r²SCAN+rVV10//rev-vdW-DF2 predicts that the reaction Ru(PhEt)(chd)* → Ru(cyclo[CH2CHCHCHCHCH])(PhEt)* + H* on Ru(0001) precovered with 10.1 H per nm² (1.59 nm² cell, PhEt: ethylbenzene, chd: 1,3-cyclohexadiene) (remark: the same calculation in rev-vdW-DF2 missed its lab check on clean surfaces' barriers; the search may have missed a lower arrangement of the layer; any barrier to entering the layer is left out) has an ETS relative to the gas-phase reactant of -0.67 eV.

optB88-vdW//rev-vdW-DF2 predicts that dissociation of adsorbed SiH3OC(CH3)(CHC(CH3)(O)) into acac* and SiH3* on Mo(111) (acac: acetylacetonate) (remark: the same calculation in rev-vdW-DF2 missed its lab check; it probably has a faster way to split; only an estimate, as no saddle converged) has an ETS relative to the gas-phase reactant of -3.58 eV.